Simulation summary

Within r2SCAN with semicore states, an O atom (bonded to 1 In, 1 Ga and 1 Zn at 1.82 to 2.09 Å) in low-density a-InGaZnO₄ model with ρ = 5.53 g·cm⁻³ (pristine structure from quench run 3) (remark: such values missed their lab check; a learned potential made the glass) is found to have a quadrupole coupling C_Q of ¹⁷O of 4.77 MHz.